Within r2SCAN with half a core hole, an O atom (of a hydroxyl; neighbours Zn at 1.93 Å (which has 4 O), In at 2.13 Å (6 O), Zn at 2.17 Å (5 O); H at 0.979 Å; 0.98 Å from the defect) at interstitial H (charge +1; as a hydroxyl; nearest metals Zn at 2.2 Å, Zn at 2.4 Å, In at 2.5 Å, Ga at 2.7 Å and Ga at 2.8 Å) in InGaZnO4 with an amorphous structure (broadening of 1 eV, energy axis shifted so the ZnO peak matches experiment) (remark: not checked against measurements; a learned potential made the glass) is found to have a peak cross-section of the O K-edge absorption (the only peak) of 1.51 Mb. Within r2SCAN with a full core hole, an O atom (neighbours Ga at 1.81 Å (which has 4 O), Zn at 1.93 Å (5 O), Zn at 2.00 Å (4 O)) in amorphous In-Ga-Zn oxide (In:Ga:Zn = 1:1:2) (defect-free, quenched sample 3, 1 eV broadening, energy scale calibrated to ZnO's measured peak) (remark: not checked against measurements; a learned potential made the glass) is found to have a peak cross-section of the O K-edge absorption (1st of 2 peaks) of 1.18 Mb and a peak cross-section of the O K-edge absorption (2nd of 2 peaks) of 0.62 Mb. Within LAK with a full core hole on r2SCAN geometries, an O atom (neighbours Ga at 1.89 Å (which has 4 O), Zn at 1.97 Å (3 O), Zn at 2.09 Å (5 O), In at 2.16 Å (5 O); 2.58 Å from the defect) at an O vacancy (charge +2; the missing O was bonded to 2 In and 2 Zn; nearest metals In at 2.2 Å, In at 2.3 Å, Zn at 2.4 Å, Zn at 2.8 Å and Zn at 3.0 Å) in amorphous oxide with a metal composition of In:Ga:Zn = 3:1:1 (broadening of 1 eV, energy axis shifted so the ZnO peak matches experiment) (remark: not checked against measurements; a learned potential made the glass) is found to have a peak cross-section of the O K-edge absorption (1st of 2 peaks) of 1.24 Mb and a peak cross-section of the O K-edge absorption (2nd of 2 peaks) of 0.80 Mb. An O atom (neighbours Zn at 1.94 Å (which has 4 O), In at 2.09 Å (6 O), In at 2.15 Å (6 O), Zn at 2.17 Å (5 O)) in amorphous oxide with a metal composition of In:Ga:Zn = 4:2:3 (defect-free, melt-quenched sample 2, broadened by 1 eV, energy scale aligned to the experimental peak of ZnO) was studied in r2SCAN with half a core hole (remark: not checked against measurements; a learned potential made the glass), where its peak cross-section of the O K-edge absorption (1st of 3 peaks) equals 0.88 Mb, its peak cross-section of the O K-edge absorption (2nd of 3 peaks) equals 1.02 Mb and its peak cross-section of the O K-edge absorption (3rd of 3 peaks) equals 0.95 Mb. An O atom (of a hydroxyl; neighbours Ga at 1.85 Å (which has 4 O), Zn at 2.12 Å (5 O); H at 0.968 Å; 0.97 Å from the defect) at interstitial H (charge +1; as a hydroxyl; nearest metals Ga at 2.4 Å, Zn at 2.5 Å, Zn at 2.8 Å, Zn at 2.9 Å and Zn at 2.9 Å) in amorphous oxide with a metal composition of In:Ga:Zn = 1:3:2 (broadening of 1 eV, energy axis shifted so the ZnO peak matches experiment) was studied in r2SCAN with half a core hole (remark: not checked against measurements; a learned potential made the glass), where its peak cross-section of the O K-edge absorption (1st of 3 peaks) equals 1.48 Mb, its peak cross-section of the O K-edge absorption (2nd of 3 peaks) equals 0.90 Mb and its peak cross-section of the O K-edge absorption (3rd of 3 peaks) equals 0.80 Mb. Within LAK with a full core hole on r2SCAN geometries, an O atom (neighbours Ga at 1.83 Å (which has 4 O), Ga at 1.87 Å (4 O), Ga at 1.92 Å (5 O)) in Ga2O3 with an amorphous structure (defect-free, melt-quenched sample 2, broadened by 1 eV, energy scale aligned to the experimental peak of ZnO) (remark: not checked against measurements; a learned potential made the glass) is found to have a peak cross-section of the O K-edge absorption (1st of 3 peaks) of 0.98 Mb, a peak cross-section of the O K-edge absorption (2nd of 3 peaks) of 0.73 Mb and a peak cross-section of the O K-edge absorption (3rd of 3 peaks) of 0.74 Mb. Within LAK with a full core hole on r2SCAN geometries, an O atom (neighbours Zn at 2.05 Å (which has 4 O), In at 2.08 Å (5 O), In at 2.17 Å (6 O), In at 2.18 Å (6 O)) in amorphous In-Ga-Zn oxide (In:Ga:Zn = 5:1:6) (defect-free, quenched sample 1, 1 eV broadening, energy scale calibrated to ZnO's measured peak) (remark: not checked against measurements; a learned potential made the glass) is found to have a peak cross-section of the O K-edge absorption (1st of 2 peaks) of 0.87 Mb and a peak cross-section of the O K-edge absorption (2nd of 2 peaks) of 0.96 Mb. Within r2SCAN with a full core hole, an O atom (neighbours Ga at 1.77 Å (which has 4 O), Zn at 2.01 Å (5 O), In at 2.06 Å (6 O)) in amorphous In-Ga-Zn oxide (In:Ga:Zn = 1:2:1) (defect-free, quenched sample 4, 1 eV broadening, energy scale calibrated to ZnO's measured peak) (remark: not checked against measurements; a learned potential made the glass) is found to have a peak cross-section of the O K-edge absorption (1st of 5 peaks) of 0.89 Mb, a peak cross-section of the O K-edge absorption (2nd of 5 peaks) of 0.96 Mb, a peak cross-section of the O K-edge absorption (3rd of 5 peaks) of 0.75 Mb, a peak cross-section of the O K-edge absorption (4th of 5 peaks) of 0.51 Mb and a peak cross-section of the O K-edge absorption (5th of 5 peaks) of 0.37 Mb. An O atom (neighbours In at 2.12 Å (which has 5 O), In at 2.17 Å (6 O), In at 2.17 Å (5 O)) in amorphous InGaO_x (In/Ga = 3/1) (defect-free, melt-quenched sample 3, broadened by 1 eV, energy scale aligned to the experimental peak of ZnO) was studied in r2SCAN with a full core hole (remark: not checked against measurements; a learned potential made the glass), where its peak cross-section of the O K-edge absorption (1st of 3 peaks) equals 1.32 Mb, its peak cross-section of the O K-edge absorption (2nd of 3 peaks) equals 0.69 Mb and its peak cross-section of the O K-edge absorption (3rd of 3 peaks) equals 0.62 Mb. Within LAK with a full core hole on r2SCAN geometries, an O atom (neighbours Ga at 1.87 Å (which has 4 O), Ga at 1.95 Å (5 O), In at 2.16 Å (5 O), Zn at 2.24 Å (6 O)) in amorphous In-Ga-Zn oxide (In:Ga:Zn = 2:2:1) (defect-free, quenched sample 3, 1 eV broadening, energy scale calibrated to ZnO's measured peak) (remark: not checked against measurements; a learned potential made the glass) is found to have a peak cross-section of the O K-edge absorption (1st of 3 peaks) of 1.25 Mb, a peak cross-section of the O K-edge absorption (2nd of 3 peaks) of 0.76 Mb and a peak cross-section of the O K-edge absorption (3rd of 3 peaks) of 0.37 Mb. Within LAK with a full core hole on r2SCAN geometries, an O atom (neighbours Zn at 1.97 Å (which has 4 O), In at 2.10 Å (6 O), In at 2.16 Å (5 O), In at 2.31 Å (5 O)) in amorphous In-Ga-Zn oxide (In:Ga:Zn = 3:1:2) (defect-free, quenched sample 1, 1 eV broadening, energy scale calibrated to ZnO's measured peak) (remark: not checked against measurements; a learned potential made the glass) is found to have a peak cross-section of the O K-edge absorption (1st of 3 peaks) of 1.00 Mb, a peak cross-section of the O K-edge absorption (2nd of 3 peaks) of 0.68 Mb and a peak cross-section of the O K-edge absorption (3rd of 3 peaks) of 0.74 Mb. Within LAK with a full core hole on r2SCAN geometries, an O atom (neighbours Ga at 1.88 Å (which has 4 O), Ga at 2.02 Å (5 O), In at 2.15 Å (6 O), In at 2.40 Å (6 O); 2.6 Å from the defect) at an O vacancy (charge +2; the missing O was bonded to 2 Ga and 1 Zn; nearest metals Zn at 2.0 Å, Ga at 2.2 Å, Ga at 2.3 Å, Ga at 2.5 Å and Ga at 3.3 Å) in amorphous oxide with a metal composition of In:Ga:Zn = 2:1:1 (broadening of 1 eV, energy axis shifted so the ZnO peak matches experiment) (remark: not checked against measurements; a learned potential made the glass) is found to have a peak cross-section of the O K-edge absorption (1st of 4 peaks) of 0.93 Mb, a peak cross-section of the O K-edge absorption (2nd of 4 peaks) of 0.57 Mb, a peak cross-section of the O K-edge absorption (3rd of 4 peaks) of 0.76 Mb and a peak cross-section of the O K-edge absorption (4th of 4 peaks) of 0.42 Mb. An O atom (neighbours Zn at 1.91 Å (which has 3 O), Zn at 1.96 Å (4 O), Zn at 1.98 Å (4 O), Zn at 2.02 Å (4 O); 2.9 Å from the defect) at an O vacancy (charge +2; the missing O was bonded to 1 In, 1 Ga and 1 Zn; nearest metals In at 2.2 Å, Zn at 2.3 Å, Ga at 2.8 Å, Zn at 3.1 Å and Zn at 3.4 Å) in amorphous In-Ga-Zn oxide (In:Ga:Zn = 1:1:4) (1 eV broadening, energy scale calibrated to ZnO's measured peak) was studied in LAK with a full core hole on r2SCAN geometries (remark: not checked against measurements; a learned potential made the glass), where its peak cross-section of the O K-edge absorption (1st of 3 peaks) equals 1.04 Mb, its peak cross-section of the O K-edge absorption (2nd of 3 peaks) equals 0.48 Mb and its peak cross-section of the O K-edge absorption (3rd of 3 peaks) equals 0.37 Mb.